We ran GGA-PBEsol on orthorhombic V$_2$La$_2$SrBaO$_8$ in Amm2, #38 and found that its volume is 13.4 Å³ per atom.
When a (001)-oriented monoclinic TiBaS$_4$ surface in C2/c, #15 (5.6 Å film) is calculated with HISS, the ionization energy is 6.06 eV.
When Au2Cu3Zn3 in Pmmm is calculated with r2SCAN+rVV10, the density of states within about 0.4 eV of the Fermi level is 0.261 states/eV per atom.
When tetragonal AlPt$_4$Sr$_2$Ge$_3$ in P-4m2, #115 is calculated with r²SCAN, the lattice constant a is 4.351 Å and the lattice constant c is 10.35 Å.
We ran LDA on a neutral strontium-on-barium antisite defect in tetragonal ordered Ba$_{0.5}$Sr$_{0.5}$Te in P4/mmm, #123 (32-atom cell, from the pure elements) (remark: doubtful: it includes the strain energy of another functional's geometry) and found that its formation energy is 0.21 eV.
When an aluminum-on-germanium substitution in hexagonal Co$_3$SrGe$_2$ in P6/mmm, #191 (1 in 12) is calculated with HISS, the density of states within about 0.4 eV of the Fermi level is 0.348 states/eV per atom.
When monoclinic Cu$_2$AuPd$_2$ in C2/m, #12 is calculated with PET-MAD-S 1.6 (machine-learned potential), the shear modulus (Hill average) is 40.90 GPa, the Young's modulus (Hill average) is 112.2 GPa, the Poisson's ratio (Hill average) is 0.372, the longitudinal speed of sound in a polycrystal is 4.001 km/s, the transverse speed of sound in a polycrystal is 1.805 km/s and the elastic Debye temperature is 250.2 K.
We ran rev-vdW-DF2 on a (10-10) film of MgLaPd2Ge2 (about 8 Å thick (on the ordered crystal's own axes)) and found that its theoretical band gap is 0.00 eV.
We ran GGA-PBEsol on a neutral barium vacancy (site 1 of 2) in trigonal Sn$_2$AlBa$_3$O$_9$ in P-3m1, #164 (30-atom cell, from the pure elements) and found that its formation energy is 9.52 eV.
When a neutral carbon vacancy in cubic Sc$_6$Mg$_2$CO in Fm-3m, #225 (40-atom cell) is calculated with r²SCAN, the mean outward shift of the defect site's first shell of neighbours is 0.067 Å and the largest shift of a host atom is 0.067 Å.
We ran r²SCAN on Hf substituting for Nb in wolframite-type ScNbO4 in P2/c (1 in 4) and found that its net spin moment of the cell is 1 μB and its largest spin moment on one atom is 0.139 μB.
When monoclinic ScKRbSbTe$_4$ in P2/m, #10 is calculated with r²SCAN (remark: doubtful), the hole mass (harmonic mean over directions) is 0.534 m_e.
When a two-dimensional crystal of hexagonal Ta$_3$TeI$_7$ in P6$_3$mc, #186 (1 layer) is calculated with rVV10, the cleavage energy is 0.36 J/m².
We ran r²SCAN on a (11-20)-oriented rhombohedral ordered Cd$_{0.8}$Zn$_{0.2}$S surface in R3m, #160 (6.1 Å film) and found that its electron affinity is 3.89 eV.
When a (100)-oriented tetragonal PtBaGe$_3$ surface in I4mm, #107 (9.1 Å film) is calculated with BEEF-vdW, the work function is 3.91 eV.
We ran r²SCAN on a neutral Pd vacancy (next to 9 Pd and 3 Ti) in Ti2Pd5 in P-1 (28-atom cell) and found that its density of states within about 0.4 eV of the Fermi level is 0.690 states/eV per atom.
When a (10-11)-oriented trigonal Ba$_2$SeH$_2$ surface in P-3m1, #164 (10.4 Å film) is calculated with r²SCAN, the surface energy is 0.69 J/m².
We ran PET-OMat-S (machine-learned potential) on an iridium-on-platinum substitution in cubic PtFe$_2$ in Fd-3m, #227 (1 in 8) and found that its substitution energy is 0.47 eV.
We ran GGA-PBEsol on a phosphorus-on-nitrogen substitution (next to 6 Hf) in rhombohedral VTi$_2$Hf$_2$N$_5$ in R-3m, #166 (6.67% P) and found that its net spin moment of the cell is 0.081 μB.
When a (001)-oriented tetragonal W$_2$V surface in I4/mmm, #139 (13.9 Å film) is calculated with PET-OMat-S (machine-learned potential), the surface energy is 3.92 J/m².
When K2NiF4-type potassium tetrafluorozincate is calculated with HSE, the theoretical smallest direct gap is 7.970 eV.
When orthorhombic Pt$_3$PdLa$_4$P$_2$As$_2$O$_4$ in Fmm2, #42 is calculated with MS-B86bl (remark: doubtful: it includes the strain energy of another functional's geometry), the energy of mixing from La2Pd2PAsO2 and La2Pt2PAsO2 in the P4mm structure is -6.031 meV/atom.
We ran AM05 on the (101) surface of TiPd3Zn2 in P4/mmm (11.0 Å film) and found that its magnetic moment is 0.09 μB per atom.
When MnV2B4 in Imm2 is calculated with SevenNet-0 (machine-learned potential), the energy of mixing from Mn3B4 and V3B4 in the Immm structure is -15.14 meV/atom.